formula; symmetry; system; theory; remark; top optical phonon [cm⁻¹]
Sn7Ge2Si7; P3m1; -; PET-MAD-S 1.6 (machine-learned potential); without LO-TO splitting; 459
GeSi₂; I-4m2; +2% uniaxial strain along [001]; Tersoff (force field); without LO-TO splitting; 508
MgZn₂Te₃; Imm2; +3% biaxial strain in the (001) plane; DFT-PBEsol; without LO-TO splitting; 245
CuAlTe₂; P3m1; -1% biaxial strain in the (0001) plane; DFT-PBEsol; without LO-TO splitting; 342
HfZrSe4; P-4m2; -; DFT-PBEsol; without LO-TO splitting; 231
Na2O; Pn-3m; -; PBE+U; without LO-TO splitting; 413
RuCoSi₄; P4/mmm; -; PET-OMat-S (machine-learned potential); without LO-TO splitting; 343
GaAsP₂S₆; R3; -; r²SCAN+rVV10; without LO-TO splitting; 550
Pd₄GePb; P-6m2; -; SevenNet-l3i5 (machine-learned potential); without LO-TO splitting; 192
Ge₂Pb₅C; Pm; -; PET-MAD-S 1.6 (machine-learned potential); "doubtful: it relaxed to a cell whose proportions differ from the given one's by over 8%; without LO-TO splitting"; 653
Zn₂SeTe; R3m; +0.5% biaxial strain in the (0001) plane; PET-OMat-S (machine-learned potential); without LO-TO splitting; 196
PbSiP₂; P3m1; at 4 GPa; DFT (LDA); without LO-TO splitting; 536
K2HgF4; I4/mmm; -; SevenNet-0+D3(BJ) (machine-learned potential); without LO-TO splitting; 396
K6NCl3; Fm-3m; -; DFT-PBEsol; without LO-TO splitting; 324
Al₄AsP₃; P-43m; -; DFT (LDA); without LO-TO splitting; 430
CuPt-ordered In₂PAs; R3m; -; DFT-PBEsol; without LO-TO splitting; 300